{"compound": "gaseous [(LiBr)2]⁻", "system": "doublet, rearranged, anion of: lithium bromide dimer", "method": "ωB97X-D3(BJ)", "least positive Hirshfeld charge on one Li atom [e]": -0.24, "most positive Hirshfeld charge on one Li atom [e]": 0.26, "least positive Hirshfeld charge on one Br atom [e]": -0.59, "most positive Hirshfeld charge on one Br atom [e]": -0.43, "lowest Hirshfeld spin population on one Li atom": 0.04, "highest Hirshfeld spin population on one Li atom": 0.93}
{"compound": "bixbyite In2O3", "space_group": "Ia-3", "system": "fluorine-nitrogen pair (F_O–N_O), charge 0, atom: In with 4 O at 2.11 to 2.26 Å, 1 N at 2.12 Å and 1 F at 2.53 Å, 2.1 Å from the defect", "method": "r2SCAN ΔSCF", "remark": "such values missed their lab check, which had only other elements", "core-level In 3d binding-energy shift (relative to the same site in the perfect crystal) [eV]": -0.15, "core-level In 3d binding-energy shift (relative to the mean over In's sites in the perfect crystal) [eV]": -0.14, "initial-state part of the In 3d shift (relative to the same site in the perfect crystal) [eV]": -0.03, "final-state (screening) part of the In 3d shift (relative to the same site in the perfect crystal) [eV]": -0.12}
{"compound": "beta-Si3N4", "space_group": "P63/m", "system": "substitutional bismuth impurity at the silicon site, lowest-energy configuration for each charge state", "method": "r2SCAN meta-GGA", "remark": "not checked against measurements", "relaxation volume (charge -2, Fermi level at the valence band top) [Å³]": 12.0, "relaxation volume (charge -2, Fermi level at the conduction band bottom) [Å³]": 7.4}
{"compound": "α-quartz SiO2(0001) with 9.7 geminal silanols per nm²", "system": "ordered monolayer of the aminosilane C16H21NSi (O-H* + R-SiMe2(NMe2) → O-SiMe2R* + HNMe2, R = biphenyl-4-yl)", "method": "rev-vdW-DF2", "remark": "not checked against measurements; a small difference, which magnifies errors; at one density or more, includes a rearrangement of the surface", "reaction energy per added molecule (on going from 1.95 to 2.44 per nm², negative if favourable) [eV]": -0.2, "reaction energy per added molecule (on going from 2.44 to 3.25 per nm², negative if favourable) [eV]": 1.1}
{"compound": "substitutional Si at a site 2.1 Å below the Ru(0001) surface", "method": "rev-vdW-DF2", "remark": "this method missed its lab check on pure metals", "substitution energy (Si taken from solid Si, Ru returned to solid Ru) [eV]": -0.57, "segregation energy (from the like site 4.2 Å deep, negative if this site is favored) [eV]": -0.30}
{"compound": "ruthenium at a Σ5 (001) twist grain boundary in face-centered cubic copper", "system": "dopant on Cu site, 3.13 dopant atoms/nm²", "method": "LDA + Landauer transport", "remark": "the same calculation in r2SCAN missed its lab check on pure metals' clean boundaries; what a magnetic solute adds depends strongly on the functional; the functionals differ on the solute's moment; may not be converged; its magnetic state is unsure", "specific resistance of one spin channel alone (spin up) [fΩ m²]": 1.23, "specific resistance of one spin channel alone (spin down) [fΩ m²]": 1.23}
{"compound": "hydroxylated α-Al2O3(0001) (15.3 bridging OH/nm²)", "system": "surface O atom (bonded to H and 2 Al, and to Ru of the adsorbate; donating 2 H bonds to O; 0.1 Å above the adsorbate-free surface's top heavy atom) beside the adsorbed product of the step Ru(chd)(CO)3 → Ru(chd)(CO)2* + CO (chd = 1,3-cyclohexadiene), θ = 0.73 nm⁻²", "method": "r2SCAN on r2SCAN+rVV10 geometries", "remark": "the product may have lower forms", "Bader charge of O (ground state) [e]": -1.45, "Bader charge of O (with the core hole, counting its charge) [e]": -0.92}
{"compound": "gas-phase DEA channel Y(NH2)2 + e⁻ → Y(NH2) + NH2⁻", "method": "r2SCAN-D4//ωB97X-D3(BJ)", "remark": "not checked against measurements", "thermochemical threshold energy at 0 K [eV]": 3.38}
{"compound": "interstitial O at the metastable form of the coincidence interface of tetragonal MoSi2(110) with O-terminated α-quartz SiO2(0001)", "system": "area per solute 1.59 nm², supercell with 9:7 surface cells, rotation angle 19°, in-plane strains in SiO2 of 4.4% and 4%", "method": "r2SCAN meta-GGA", "remark": "not checked against measurements; an idealized interface, with no sites tried inside the SiO2; the partner has distorted; the clean interface may be only metastable; the host has moments that may be an artifact; the conductor would break within itself first; the fracture surfaces are metastable; the bare oxygen-rich face may have a lower form", "free-surface segregation energy from an interstitial site in bulk MoSi2 (negative if bound) (solute on the MoSi2 fracture surface) [eV]": -4.40}
{"compound": "gallium zinc oxide (amorphous, 1 Ga per 1 Zn)", "system": "Ga atom (bonded to 4 O; 3.64 Å from the defect) at interstitial H (charge -1; as H on metal; nearest metals Zn at 1.7 Å, Zn at 1.8 Å, Ga at 2.5 Å, Zn at 3.1 Å and Ga at 3.3 Å)", "method": "r2SCAN meta-GGA", "remark": "such values missed their lab check; a learned potential made the glass; usually not the lowest form at this charge", "quadrupole coupling C_Q of ⁷¹Ga [MHz]": -11.4, "field-gradient asymmetry η": 0.68}
{"compound": "isolated neutral S–Ar diatomic system", "system": "lowest-lying state found, measured from the free-atom dissociation limit", "method": "scalar-relativistic CCSD(T)", "remark": "not checked against measurements", "interaction energy (0.3 Å apart) [eV]": 2560.1, "interaction energy (0.35 Å apart) [eV]": 1821.1, "interaction energy (0.4 Å apart) [eV]": 1290.6, "interaction energy (0.45 Å apart) [eV]": 939.7, "interaction energy (0.5 Å apart) [eV]": 704.7, "interaction energy (0.6 Å apart) [eV]": 428.4}
{"compound": "Ti(NH)I2* → Ti(NH)I* + I* on N/Ti-terminated TiN(100)", "method": "RPBE//rev-vdW-DF2", "remark": "this method puts whole depositions too far uphill", "reaction energy (each species adsorbed separately) [eV]": 0.68}
{"compound": "aluminum and tungsten co-doped ZrO2, monoclinic P21/c polymorph, 12.5% and 6.25% of cation sites respectively", "system": "fully relaxed, single Zr26Al4W2O64 SQS", "method": "r2SCAN+rVV10", "mean static permittivity (at fixed strain)": 22.1, "lowest principal static permittivity (at fixed strain)": 16.3, "middle principal static permittivity (at fixed strain)": 21.3, "highest principal static permittivity (at fixed strain)": 28.8}
{"compound": "CCN adsorbed on Si-terminated tetragonal WSi2(112)", "method": "rev-vdW-DF2", "net Bader charge on the adsorbate [e]": -2.38, "work function change on adsorption (one adsorbate per 1.24 nm²) [eV]": 0.23, "highest harmonic wavenumber of the adsorbate [cm-1]": 1641}
{"compound": "a shorted capacitor of wurtzite ZnO (0001) between Pd(111) electrodes", "system": "8 cation planes thick, fcc Pd strained to fit the film, abrupt single-domain model", "method": "r2SCAN+rVV10", "remark": "not checked against measurements; sensitive to spin; a band edge is near the Fermi level in r2SCAN+rVV10, so carriers may spill into the film", "electric displacement field in the film's middle [μC/cm²]": 85.9}
{"compound": "ZnGaInO4", "space_group": "P2/m", "system": "substitutional antimony impurity at the gallium site, ordered cation arrangement, net magnetization 1 μB (q = +1), 0 μB (q = 0)", "method": "HSE06 hybrid DFT", "remark": "one charge is never the lowest (negative U)", "mass-weighted displacement ΔQ between the charge states (+1/0) [amu^½ Å]": 3.40, "largest displacement of an atom between the charge states (+1/0) [Å]": 0.22}
{"compound": "amorphous Ta2O5 surface with an OH density of 4.7 nm⁻²", "system": "RuO4 adsorbed, 1.27 nm² surface unit cell", "method": "HSE06-D3(BJ)//r2SCAN+rVV10", "remark": "not checked against measurements; one patch of a glass that a learned potential made; the slab has a lower form", "molecular adsorption energy (negative if bound) [eV]": -0.84}
{"compound": "InAs (F-43m) with Te replacing 1.56% of the As atoms (2.8×10²⁰ cm⁻³)", "system": "regular array of uncharged dopant atoms, r2SCAN+rVV10-optimized cell of the undoped host, spin-orbit effects omitted", "method": "TASK on r2SCAN geometries", "remark": "the same calculation in HSE06 missed its lab check; the sampled k-points may miss some valleys", "Fermi level above the valence band edge [eV]": 1.786, "rise of the absorption edge [eV]": 1.230, "optical effective mass of the electrons [m_e]": 0.256, "unscreened plasma energy [eV]": 1.22}
{"compound": "aqueous equilibrium [SbF3(OH)]⁻ + HF ⇌ [SbF4(H2O)]⁻", "method": "PBE0-D3(BJ)/SMD//B3LYP-D4 with 12 explicit outer waters", "remark": "not checked against measurements, and ωB97M-V/SMD's mean absolute error on binding constants is 1.8 log units", "log10 of the equilibrium constant at 25 °C": 4.5}
{"compound": "vapor-phase conversion of SnCl2 and Si2H6 into SnHCl and SiH3SiH2Cl by exchange of ligands", "method": "ωB97X-D3(BJ)", "Sn-Cl distance (reacting bond in the first reactant) [Å]": 2.35, "Sn-Cl Mayer bond order (reacting bond in the first reactant)": 1.01, "Hirshfeld charge on the Sn in the first reactant [e]": 0.49, "Si-H distance (reacting bond in the second reactant) [Å]": 1.49, "Si-H Mayer bond order (reacting bond in the second reactant)": 0.95, "Hirshfeld charge on the Si at the reaction site in the second reactant [e]": 0.2}
{"compound": "gadolinium and tantalum co-doped Hf0.5Zr0.5O2, monoclinic P21/c polymorph, 6.25% and 6.25% of cation sites respectively", "system": "fully relaxed, single Hf14Zr14Gd2Ta2O64 SQS", "method": "r2SCAN+rVV10", "effective coordination number of Gd": 6.8, "mean bond length of Gd [Å]": 2.277, "effective coordination number of Hf": 6.7, "mean bond length of Hf [Å]": 2.128, "effective coordination number of Zr": 6.7, "mean bond length of Zr [Å]": 2.142}
{"compound": "Co solute atom in the [001]-tilt Σ5 (310) symmetric grain boundary of bcc Nb", "system": "substitutional at the most compressed Nb site, one solute per 0.86 nm²", "method": "r2SCAN meta-GGA", "remark": "this method missed its lab check; the two sides sheared, so it depends on the coverage", "segregation energy from a substitutional site in bulk Nb (negative if bound) [eV]": 0.07}
{"compound": "N-Si2 dangling bond near the polar Al0.25Ga0.75N/Si3N4 interfaces", "system": "3.3 Å into the amorphous Si3N4 from interface 1, the metal face, (0001), of Al0.25Ga0.75N against Si3N4, total charge 0, reaction: N• + H2 → N-H + H", "method": "HISS + transition-state theory with a kT/h prefactor", "remark": "one path at one site in one model; not checked against measurements", "log10 of the zero-point-corrected forward rate per second (at 125 °C)": 9.7, "log10 of the zero-point-corrected forward rate per second (at 400 °C)": 11.2, "log10 of the zero-point-corrected reverse rate per second (at 125 °C)": 1.7, "log10 of the zero-point-corrected reverse rate per second (at 400 °C)": 6.5}
{"compound": "gaseous MoCl4Br⁺", "system": "singlet, cation of: bromotetrachloromolybdenum", "method": "B2GP-PLYP-D3(BJ)//ωB97X-D3(BJ)", "electronic energy of the triplet relative to the singlet [eV]": 0.97}
{"compound": "gas-phase oxidative addition Mo(CH2CHCH2)Cp(CO) + H2 → MoH2(CH2CHCH2)Cp(CO)", "method": "transition-state theory with Eckart tunneling on r2SCAN-D4//ωB97X-D3(BJ)", "remark": "the same calculation in ωB97M-V missed its lab check on rates; in ωB97M-V at 300 °C it's limited by collisions, so only an upper bound; overstated, as the saddle lies below the reactants; may be far slower at low pressure", "log10 of the rate constant in cm³ molecule⁻¹ s⁻¹ (100 °C, high-pressure limit)": -8.8, "log10 of the rate constant in cm³ molecule⁻¹ s⁻¹ (200 °C, high-pressure limit)": -8.8, "log10 of the rate constant in cm³ molecule⁻¹ s⁻¹ (300 °C, high-pressure limit)": -8.7, "log10 of the rate constant in cm³ molecule⁻¹ s⁻¹ (400 °C, high-pressure limit)": -8.7}
{"compound": "the aqueous cleavage of the Ge-O bond of GeH3-OH by HF2⁻", "system": "3 further explicit waters, etchant at 1 mol/L, associative path", "method": "ωB97M-V/C-PCM//B3LYP-D4", "remark": "this method missed its lab check", "Gibbs energy of the reactant complex relative to the separated reactants (25 °C) [kJ/mol]": 19.7, "Gibbs energy of the intermediate relative to the separated reactants (adduct, 25 °C) [kJ/mol]": 19.4, "Gibbs energy of the product complex relative to the separated reactants (25 °C) [kJ/mol]": 7.5}
{"compound": "gas-phase reaction e + ScH → Sc⁺ + H + 2e", "method": "PBE0-D3(BJ)//ωB97X-D3(BJ)", "remark": "not checked against measurements; a ground state's spin is unsure", "thermochemical threshold energy at 0 K [eV]": 8.64}
{"compound": "Cu grown pseudomorphically on Rh(100)", "method": "r2SCAN+rVV10", "biaxial misfit strain (positive if stretched) (against its own fcc (100)) [%]": 6.4}
{"compound": "ordered Hf0.5Zr0.5O2", "space_group": "Pc", "system": "interstitial chromium atom, ordered phase of the alloy, lowest-energy point on the hopping path", "method": "HSE06 hybrid DFT", "remark": "a rival form or path lies close; the supercell may bias an open shell's anisotropy; not checked against measurements", "lowest principal value of the elastic dipole (positive if it expands the crystal) (charge +3, Fermi level at the valence band top) [eV]": 15.3, "middle principal value of the elastic dipole (positive if it expands the crystal) (charge +3, Fermi level at the valence band top) [eV]": 20.7, "highest principal value of the elastic dipole (positive if it expands the crystal) (charge +3, Fermi level at the valence band top) [eV]": 42.3}
{"compound": "freestanding HfO2 membrane with (111) faces and 5 cation layers, derived from the cubic Fm-3m polymorph", "system": "at -3% biaxial strain, bare, held to its symmetry", "method": "r2SCAN on r2SCAN+rVV10 geometries", "remark": "not checked against measurements; keeps its phase only while its symmetry is held", "surface energy (mean of both faces, relative to the equally strained crystal) [J/m²]": 0.77, "energy relative to the bulk monoclinic (P21/c) phase without strain [meV per cation]": 504.9, "magnitude of the difference between its faces' vacuum levels [eV]": 0.00}
{"compound": "vapor-phase conversion of Ga(CH3)3 and SiH2I2 into Ga(CH3)2I and SiH2ICH3 by exchange of ligands", "method": "PW6B95-D3(BJ)//ωB97X-D3(BJ)", "remark": "not checked against measurements", "reaction enthalpy at 298 K [kJ/mol]": -88.3}
{"compound": "Rh", "space_group": "Fm-3m", "system": "free-standing 0.22 nm thick (111) film, 1 atomic layer, 300 K, current along [10-1]", "method": "PBEsol on rescaled r2SCAN geometries", "remark": "not checked against measurements", "ballistic conductance per width [G₀/nm]": 9.62, "ballistic conductance per cross-sectional area [×10¹⁵ S/m²]": 3.42, "ratio to the bulk's ballistic conductance per area": 1.47, "ratio to the bulk's conductivity (at the same constant relaxation time)": 1.51, "share of the ballistic conductance in the majority spin channel [%]": 32}